DD-PBE0 on HSE06 geometries run on diamond-cubic Ge (space group Fd-3m), In on Ge's site next to a vacancy of Ge, at the measured lattice, charge -2, spin 1/2, about C2h symmetry (remark: probably depends on the cell's size; sensitive to the k-mesh) finished: sum of Ge atomic spin populations = 0.99 electrons, sum of In atomic spin populations = 0.01 electrons